Calculated properties

Q: What does DFT-r2SCAN give for Y4Cu3Au [Pmm2]?
A: The E<sub>f</sub> is -0.41 eV per atom.

Q: What does DFT-r2SCAN give for NaPbF3 [R3c]?
A: The E<sub>f</sub> is -2.70 eV per atom.